Relaxed structures from a DFT study of interstitial O near the interface of SiO2 on 4H-SiC(1-100)

They can include metastable forms and reference structures, such as a clean host or a free molecule. Learned potentials proposed many of the starting structures, and made any amorphous part.

A periodic cell (C160H8O139Si224), relaxed in HSE06:
531
Lattice="12.3112 10.0772 0 -12.3112 10.0772 0 -0.1149 0.7693 25.09" pbc="T T T"
O -3.678 14.604 0.023
Si -4.675 5.161 0.199
Si 4.432 5.289 0.184
C -4.538 7.066 0.221
C 7.692 7.118 0.185
C -7.688 7.192 0.166
C 1.493 7.167 0.245
C 4.592 7.2 0.154
H -9.265 10.025 0.186
H 3.04 10.029 0.193
Si 4.559 15.351 0.183
Si 1.442 5.277 0.334
Si 1.548 15.371 0.343
C 1.506 17.259 0.255
Si -1.567 5.133 0.372
C -1.564 7.025 0.381
Si -1.396 15.183 0.382
C -1.571 17.07 0.362
C -6.318 14.674 1.018
Si 3.025 2.776 1.127
C -3.156 4.53 1.146
Si -9.238 7.762 1.144
Si -6.132 7.768 1.071
Si 3.052 7.762 1.137
Si 6.134 7.811 1.068
Si -6.192 12.782 1.121
Si 3.054 12.862 1.139
C 6.095 14.65 1.067
Si -0.02 2.635 1.177
Si -3.118 2.685 1.243
C -0.03 4.522 1.204
C 2.987 4.669 1.203
Si -3.086 7.741 1.224
Si -0.021 7.741 1.194
Si 9.196 7.705 1.197
C -9.255 9.63 1.21
C -3.093 9.631 1.215
C -0.047 9.612 1.215
C 3.053 9.626 1.214
C 9.187 9.618 1.189
C -6.125 9.654 1.173
C 6.158 9.677 1.175
Si 0.037 12.702 1.193
Si 6.109 12.766 1.155
C -2.887 14.499 1.222
C 0.111 14.594 1.223
C 3.087 14.754 1.203
Si -0.031 17.824 1.185
C -0.074 19.702 1.208
Si -3.017 12.676 1.297
C 1.532 2.076 2.039
Si -7.702 10.283 2.028
Si 4.595 10.287 2.04
C -7.741 12.183 1.996
C 4.567 12.181 2.023
C -1.567 2.062 2.089
Si -1.547 10.219 2.129
Si 10.72 10.242 2.105
Si -10.806 10.261 2.051
Si -4.629 10.263 2.102
Si 1.519 10.259 2.066
Si 7.669 10.258 2.099
C -1.484 12.089 2.132
C 1.571 12.148 2.058
C -4.65 12.169 2.064
C 7.643 12.154 2.079
Si 6.107 5.23 2.846
Si -6.187 5.214 2.887
Si -3.125 5.2 2.931
C -6.152 7.114 2.866
C 3.057 7.134 2.924
C 6.148 7.126 2.851
Si -3.108 15.285 2.929
C -0.017 17.169 2.948
C 3.066 17.213 2.93
Si -0.03 5.189 2.968
Si 3.037 5.246 2.959
C -3.094 7.093 2.969
C -0.019 7.088 2.956
Si 0.009 15.269 2.972
Si 3.069 15.326 2.965
C -3.099 17.175 2.958
Si -1.564 2.691 3.845
Si 1.519 2.699 3.821
C -4.659 4.586 3.814
C -1.582 4.579 3.832
C 4.592 4.602 3.795
Si -4.638 7.731 3.822
Si 1.518 7.739 3.835
Si 7.668 7.732 3.813
Si -7.696 7.751 3.791
Si 4.605 7.751 3.788
C -10.803 9.629 3.828
C -7.704 9.64 3.808
C 1.512 9.625 3.84
C 4.601 9.638 3.815
Si -7.729 12.787 3.79
Si -4.647 12.784 3.824
Si 1.535 12.777 3.835
Si 4.584 12.785 3.812
Si 7.66 12.776 3.838
C -4.668 14.673 3.781
C -1.559 14.653 3.822
C 4.603 14.675 3.821
Si -1.557 17.8 3.839
Si 1.522 17.819 3.829
C 1.512 4.588 3.855
Si -1.554 7.714 3.856
C -4.631 9.621 3.856
C -1.559 9.597 3.881
C 7.673 9.618 3.853
C 10.741 9.61 3.861
Si -1.539 12.763 3.86
C 1.54 14.667 3.866
Si -0.025 0.177 4.724
C -0.022 2.073 4.715
Si -9.254 10.259 4.699
Si -6.177 10.264 4.71
Si -3.096 10.252 4.741
Si -0.017 10.252 4.739
Si 3.058 10.257 4.711
Si 6.131 10.26 4.714
Si 9.209 10.251 4.738
C -0.005 12.149 4.733
C 9.206 12.148 4.724
C -9.256 12.155 4.695
C -6.188 12.157 4.684
C -3.098 12.152 4.718
C 3.061 12.152 4.715
C 6.122 12.153 4.699
Si -4.646 5.221 5.594
Si -1.571 5.215 5.608
Si 1.508 5.22 5.624
Si 4.593 5.224 5.576
C -7.706 7.122 5.578
C -4.638 7.114 5.597
C -1.559 7.103 5.624
C 1.516 7.114 5.616
C 4.601 7.12 5.573
C 7.67 7.114 5.588
Si -4.651 15.301 5.573
Si -1.563 15.294 5.599
Si 1.52 15.3 5.63
Si 4.599 15.303 5.593
C -1.559 17.185 5.611
C 1.518 17.194 5.612
Si -0.03 2.701 6.485
C -3.104 4.589 6.489
C -0.039 4.589 6.504
C 3.059 4.592 6.492
Si -6.172 7.744 6.476
Si -3.099 7.739 6.496
Si -0.026 7.736 6.511
Si 3.063 7.738 6.485
Si 6.137 7.742 6.472
C -9.259 9.629 6.477
C -6.174 9.631 6.48
C -3.092 9.628 6.508
C -0.023 9.623 6.509
C 3.053 9.626 6.486
C 6.136 9.628 6.482
C 9.217 9.626 6.505
Si -9.262 12.779 6.466
Si -6.181 12.779 6.452
Si -3.096 12.779 6.49
Si -0.023 12.78 6.496
Si 3.052 12.78 6.481
Si 6.131 12.778 6.464
Si 9.213 12.777 6.495
C -6.187 14.667 6.456
C -3.104 14.669 6.472
C -0.034 14.669 6.504
C 3.064 14.671 6.506
C 6.127 14.666 6.472
Si -3.1 17.815 6.487
Si -0.026 17.814 6.503
Si 3.064 17.817 6.484
C -0.026 19.702 6.497
C -7.717 12.153 7.32
C -4.643 12.155 7.348
C 4.596 12.152 7.331
C -1.557 2.083 7.395
C 1.503 2.076 7.353
Si -10.8 10.259 7.371
Si -7.717 10.258 7.351
Si -4.635 10.262 7.37
Si -1.555 10.263 7.398
Si 1.513 10.259 7.381
Si 4.595 10.257 7.356
Si 7.675 10.26 7.37
Si 10.755 10.262 7.394
C -1.556 12.163 7.396
C 1.507 12.153 7.365
C 7.669 12.153 7.355
C -6.164 7.116 8.245
C 6.146 7.114 8.24
Si -6.186 15.3 8.225
Si 6.126 15.301 8.237
Si -3.1 5.226 8.265
Si -0.048 5.222 8.284
Si 3.057 5.22 8.278
C -3.098 7.118 8.271
C -0.035 7.115 8.293
C 3.064 7.114 8.27
Si -3.101 15.303 8.255
Si -0.047 15.301 8.283
Si 3.059 15.299 8.287
C -3.098 17.196 8.263
C -0.035 17.194 8.287
C 3.065 17.194 8.27
Si 1.491 2.696 9.12
C -4.652 4.594 9.097
C 1.493 4.586 9.145
Si -7.687 7.732 9.14
Si 4.625 7.73 9.139
Si 7.677 7.747 9.145
C -10.807 9.628 9.15
C -7.712 9.615 9.116
C -4.627 9.633 9.141
C 4.601 9.614 9.118
C 7.684 9.632 9.14
Si -7.714 12.781 9.071
Si -4.645 12.785 9.114
Si 1.492 12.774 9.128
Si 4.598 12.781 9.08
Si 7.667 12.784 9.12
C -4.653 14.671 9.088
C 1.492 14.664 9.149
Si -1.556 2.711 9.182
C -1.582 4.603 9.211
C 4.612 4.593 9.16
Si -4.634 7.748 9.15
Si -1.579 7.747 9.185
Si 1.516 7.741 9.154
C -1.553 9.636 9.174
C 1.505 9.627 9.157
C 10.76 9.636 9.171
Si -1.557 12.79 9.182
C -1.583 14.681 9.207
C 4.613 14.671 9.169
Si -1.579 17.824 9.179
Si 1.516 17.819 9.15
C -9.255 12.123 9.902
C -6.199 12.147 9.948
C 3.058 12.123 9.909
Si -9.248 10.226 10.001
Si 3.065 10.226 10.004
Si -6.18 10.265 9.985
Si -3.092 10.275 10.041
Si 6.132 10.264 9.987
Si 9.22 10.274 10.038
C 6.114 12.147 9.954
C -3.114 12.158 10.014
C 9.199 12.157 10.015
C -0.011 2.096 10.1
Si -0.022 10.27 10.08
C -0.012 12.174 10.103
Si -0.019 20.346 10.077
Si -4.662 5.235 10.842
Si -4.663 15.313 10.833
Si 1.483 5.235 10.911
C -7.644 7.115 10.925
C -4.63 7.135 10.933
C 1.519 7.125 10.93
C 4.668 7.114 10.923
C 7.681 7.134 10.927
Si 1.482 15.313 10.914
C 1.519 17.203 10.927
Si 4.65 5.221 10.97
Si -1.595 5.257 11.016
C -1.602 7.151 10.991
Si -1.596 15.335 11.013
Si 4.65 15.299 10.977
C -1.601 17.228 10.986
Si -9.273 12.778 11.597
Si 3.038 12.778 11.603
C 3.035 4.588 11.73
Si -6.242 12.756 11.699
Si 6.07 12.755 11.704
C 3.034 14.666 11.735
C -3.191 4.567 11.78
Si 3.112 7.697 11.767
Si -6.136 7.808 11.823
Si -0.031 7.762 11.804
Si 6.177 7.808 11.821
C -9.235 9.57 11.783
C 3.078 9.569 11.783
C -6.172 9.682 11.75
C -3.09 9.7 11.831
C 6.14 9.681 11.751
C 9.223 9.698 11.825
Si -3.103 12.767 11.783
Si 9.211 12.765 11.784
C -6.104 14.628 11.842
C -3.194 14.645 11.776
C 6.208 14.628 11.85
Si -0.031 17.839 11.801
Si 3.111 17.774 11.766
Si -0.011 2.753 11.913
C -0.045 4.649 11.919
Si -3.139 7.823 11.87
C -0.022 9.627 11.873
Si -0.012 12.832 11.916
C -0.048 14.728 11.92
Si -3.137 17.899 11.863
C -0.016 19.703 11.873
C 1.616 2.054 12.639
Si -7.718 10.283 12.638
Si 4.593 10.283 12.64
C 1.616 12.131 12.641
C -7.795 12.172 12.577
C -4.708 12.205 12.624
C 4.517 12.172 12.582
C 7.606 12.202 12.625
C -1.573 2.088 12.701
Si -10.739 10.226 12.677
Si 1.568 10.226 12.666
Si -4.663 10.339 12.658
Si 7.651 10.337 12.655
C -1.576 12.17 12.702
Si -1.55 10.299 12.783
Si 10.764 10.294 12.775
O -3.617 4.944 13.133
O -3.622 15.024 13.128
O 3.284 6.925 13.218
O 3.278 17.003 13.218
O -0.079 7.1 13.303
O -0.078 17.179 13.301
Si 2.986 5.337 13.433
O 6.387 7.511 13.449
Si 2.983 15.414 13.437
O -5.93 7.511 13.451
O -3.347 7.575 13.5
Si -5.163 14.529 13.506
Si 7.154 14.523 13.511
O -3.341 17.65 13.493
Si 0.079 5.506 13.605
Si 0.076 15.585 13.608
H -1.639 2.476 13.726
H -1.644 12.559 13.726
O 2.122 2.53 13.919
O 2.122 12.599 13.924
O -5 12.918 13.861
O 7.318 12.912 13.864
H -7.679 9.833 14.043
H 4.631 9.831 14.045
Si -8.551 12.86 14.109
Si 3.76 12.86 14.113
O 1.562 5.251 14.176
O -10.579 9.73 14.21
O -4.707 9.736 14.172
O 1.712 9.706 14.187
O 7.612 9.736 14.169
O 1.559 15.326 14.179
O 3.996 4.407 14.308
Si -4.662 8.111 14.323
Si 7.658 8.11 14.319
O 10.823 9.832 14.345
O 3.994 14.485 14.311
O -1.493 9.856 14.362
O -5.681 5.116 14.848
O -0.923 5.084 14.797
O -5.691 15.204 14.839
O -0.924 15.171 14.804
O -8.123 12.177 15.481
O 4.192 12.183 15.486
Si 1.745 9.023 15.642
O 2.772 7.766 15.739
O 2.796 17.84 15.736
Si 1.767 19.098 15.657
O -4.673 7.844 15.917
O 7.659 7.848 15.912
Si -1.141 9.444 15.893
Si -1.119 19.512 15.874
O 0.221 8.561 15.96
O 0.242 18.626 15.953
Si -0.983 4.706 16.368
O -7.233 6.431 16.446
O 5.054 6.438 16.445
Si -0.987 14.774 16.37
Si -6.224 15.267 16.361
Si 6.103 15.254 16.37
O -1.32 3.129 16.483
O -1.309 13.191 16.46
O -2.376 8.705 16.591
O -2.347 18.783 16.595
O -10.021 10.117 16.742
O 2.275 10.153 16.682
Si -8.321 7.547 16.823
Si 3.963 7.55 16.83
O -0.831 10.718 16.817
O 11.52 10.732 16.756
Si -8.12 12.935 16.911
Si 4.183 12.94 16.918
O -6.84 13.892 16.948
O 5.466 13.892 16.963
O 2.943 3.865 17.104
O 0.445 4.95 17.13
O -2.186 5.498 17.077
O -7.682 9.044 17.082
O 4.591 9.049 17.103
O 2.931 13.943 17.108
O 0.433 15.017 17.149
O -2.201 15.547 17.08
O -4.886 5.279 17.241
Si -3.825 8.384 17.227
Si 8.511 8.387 17.22
O -4.906 15.391 17.234
Si -0.63 2.052 17.47
Si -0.644 12.135 17.487
O 0.914 2.45 17.721
Si -8.713 10.168 17.709
Si 3.548 10.185 17.689
O 0.907 12.514 17.731
Si 1.519 3.947 17.839
O 7.791 9.682 17.933
O -8.124 11.665 17.92
O 4.163 11.668 17.924
Si 1.51 14.012 17.853
Si -3.517 5.568 17.994
O -4.552 9.668 17.954
Si -3.534 15.645 17.991
O 3.222 7.125 18.21
O 3.258 17.205 18.21
O -3.659 7.172 18.323
O -3.638 17.253 18.316
O -1.294 2.105 18.931
O -1.312 12.259 18.944
O -3.419 4.415 19.144
O 3.059 9.64 19.134
O -3.467 14.48 19.132
O -9.11 9.618 19.18
O 1.784 4.362 19.375
O 1.781 14.411 19.392
Si -8.984 8.04 19.549
Si 3.247 8.076 19.524
Si -4.338 10.24 19.492
Si 7.997 10.27 19.466
O -2.772 9.826 19.651
O 9.548 9.818 19.657
O 7.88 11.928 19.731
O -4.477 11.902 19.763
O 4.723 7.917 20.131
O -7.517 7.779 20.16
Si -3.829 13.377 20.294
Si 8.546 13.374 20.295
O 2.011 7.647 20.437
O -0.667 8.209 20.389
O 6.935 9.446 20.421
O 2.063 17.73 20.446
O -0.632 18.268 20.364
Si -1.062 2.166 20.532
O -5.346 9.348 20.455
Si -1.099 12.297 20.549
Si -1.692 9.423 20.777
Si -1.677 19.461 20.767
Si 1.163 4.362 20.864
Si 1.18 14.437 20.892
O 0.167 3.098 20.993
O 0.347 5.761 21.047
O 6.913 6.801 20.982
Si 6.053 8.18 20.989
O 0.132 13.215 21.039
O -2.43 2.825 21.081
Si 0.561 7.369 21.075
Si -6.221 8.09 21.066
O 11.481 10.736 21.084
O -0.851 10.782 21.075
O -2.486 12.934 21.091
O 0.394 15.851 21.07
Si 0.606 17.457 21.073
O -5.382 6.71 21.246
O -4.663 14.323 21.366
O 7.767 14.295 21.418
O 9.649 8.919 21.949
O 2.376 4.159 21.95
O -2.674 9.006 21.981
O 2.411 14.223 21.961
Si -4.723 15.825 22.02
Si -4.522 5.673 22.164
O -3.082 6.445 22.357
O -3.268 16.481 22.419
O -6.828 8.359 22.532
O 5.501 8.373 22.496
O 0.618 7.89 22.589
O 0.638 17.998 22.581
Si -2.949 7.9 23.09
O -9.364 8.992 23.146
O 2.938 8.954 23.111
Si -2.993 17.943 23.093
O -5.569 15.847 23.416
Si 2.666 4.505 23.502
Si 2.754 14.587 23.504
Si -7.825 8.942 23.633
Si 4.478 8.93 23.601
O -4.995 5.481 23.719
Si 1.413 8.78 23.654
O -11.543 10.304 23.71
O 0.791 10.296 23.707
Si 1.419 18.877 23.664
O 3.973 5.463 23.764
O -7.317 10.499 23.758
O 4.965 10.493 23.752
O 4.111 15.487 23.766
O 1.366 5.379 23.938
O -4.315 8.24 23.941
O 7.998 8.357 23.945
O -1.784 10.905 23.922
O 10.488 10.918 23.916
O -4.629 10.974 23.893
O 7.637 11.004 23.878
O 1.49 15.517 23.929
O -1.686 18.11 24.041
H -1.628 5.487 24.051
O -1.671 8.104 24.067
H -1.491 15.508 24.071
Si -0.336 1.026 24.585
O 2.841 3.262 24.571
Si -0.303 11.097 24.594
Si -6.109 11.195 24.571
Si -3.201 11.247 24.637
Si 6.163 11.207 24.568
Si 9.065 11.267 24.622
O 2.867 13.345 24.584
O -6.321 12.805 24.742
O -0.106 2.643 24.788
O -0.063 12.711 24.803
O 5.95 12.813 24.763
O 9.096 12.887 24.837
O -3.137 12.85 24.877
Si -5.177 16.159 24.966
